Calculated properties

* V3Sn (space group Pm-3n), neutral Sn vacancy, Sn-rich: DFT-r2SCAN unrelaxed formation energy 4.41 eV
* tetragonal SrNi4Sn2 intermetallic (space group I4/mcm, #140), neutral Va_{Sn} center, Sn-rich: DFT-r2SCAN unrelaxed formation energy 3.66 eV
* orthorhombic titanium tin oxide Ti3Sn2O10 (space group Cmm2, #35), neutral Va_{Ti} center, site 2b at 0 0.5 0.09, Ti-rich: DFT-r2SCAN unrelaxed formation energy 17.09 eV, change of net moment 2 μB
* tetragonal MnCoAl2 intermetallic (space group P4/mmm, #123), neutral Va_{Mn} center, Mn-rich: DFT-r2SCAN unrelaxed formation energy 1.45 eV
* delafossite silver indium oxide (space group R-3m, #166), neutral Va_{In} center, In-rich: DFT-r2SCAN unrelaxed formation energy 9.35 eV
* cubic ruthenium zinc antimonide Ru9Zn7Sb8 (space group Fm-3m, #225), neutral Va_{Sb} center, site 8c at 0.25 0.25 0.25, Sb-rich: DFT-r2SCAN unrelaxed formation energy 4.39 eV
* Ru3Al2B2 (space group Cmmm), neutral Al vacancy, Al-rich: DFT-r2SCAN unrelaxed formation energy 2.94 eV
* orthorhombic Mn2GeS4 (space group Pnma, #62), neutral Va_{Ge} center, Ge-rich: DFT-r2SCAN unrelaxed formation energy 4.69 eV
* HoTiGe (space group P4/nmm), neutral Ho vacancy, Ho-rich: DFT-r2SCAN unrelaxed formation energy 3.58 eV
* tetragonal BiSrS2F (space group P4/nmm, #129), neutral Va_{S} center, site 2c at 0.25 0.25 0.39, S-rich: r2SCAN+rVV10 unrelaxed formation energy 2.30 eV
* 4H-silicon carbide, neutral Va_{Si} center, site 2b at 1/3 2/3 0.25, Si-rich: DFT-r2SCAN unrelaxed formation energy 8.38 eV, change of net moment 0.0 μB